First-principles data

Q: What does MS-PBEl give for Zr2PdAuGa2 (P3m1) (P3m1 order with 25% unlike pairs) (remark: doubtful: it includes the strain energy of another functional's geometry)?
A: The energy measured from that of the P-3m1 ordering with an unlike-pair fraction of 25% is -2.764 meV/atom.